First-principles data

Within HSE06, the self-trapped-hole peroxide state (q = +2) in a-In-Ga-Zn-O with In:Ga:Zn = 10:1:1 (in a few-Å radius around an O site at the VB edge, original nearest neighbors Zn 1.99 Å, In 2.00 Å, In 2.05 Å) (remark: a learned potential made the glass; not checked against measurements, and a related check on crystals missed; a single hole may be bound too weakly; one site in one model; includes a lasting rearrangement of the glass; a lower form of another sort isn't counted) is found to have a correlation energy U including structural relaxation of -0.74 eV.
C_i near the SiO<sub>2</sub>/4H-SiC interface on the polar c-plane faces (0.5 Å into the 4H-SiC from interface 1, the Si face, (0001), of 4H-SiC against SiO<sub>2</sub>, bonded to 2 C + 1 Si at charge +2, bonded to 1 C + 3 Si at charge -2) was studied in HSE06 (remark: one site in one model; this method missed its lab check), where its spacing of the (q/q−1) and (q+1/q) charge transition levels, U_eff = ε(q/q−1) − ε(q+1/q), at q = +1 equals 0.50 eV.
Within HSE06, N-vacancy defect near the interface between Si<sub>4</sub>O<sub>5</sub>N<sub>2</sub> and Si(001) (0.1 Å from interface 2 in a-Si<sub>4</sub>O<sub>5</sub>N<sub>2</sub>, coordinated by 3 Si) (remark: one site in one model; the defect moves or rebonds away from this site; includes a wider rearrangement of the stack; this method missed its lab check) is found to have a spacing of the (q/q−1) and (q+1/q) charge transition levels, U_eff = ε(q/q−1) − ε(q+1/q), at q = 0 of -0.34 eV.
Within r2SCAN, O-vacancy defect near the interface of an amorphous HfO<sub>2</sub> film on amorphous InGa<sub>3</sub>Zn<sub>2</sub>O<sub>8</sub> (1.0 Å from interface 1 in a-HfO<sub>2</sub>, coordinated by 3 Hf) (remark: one site in one model; includes a wider rearrangement of the stack; a lower structure may be missing; the same calculation in HSE06 missed its lab check) is found to have a spacing of the (q/q−1) and (q+1/q) charge transition levels, U_eff = ε(q/q−1) − ε(q+1/q), at q = +1 of -0.93 eV.